Formula & Space group & Method & Remark & Energy of mixing from Tl2SiSe3 and Rb2SiSe3 in the P-1 structure [meV/atom] \\
\hline
Rb3TlSi2Se6 & P1 & SG4 & doubtful: it includes the strain energy of another functional's geometry & -4.739 \\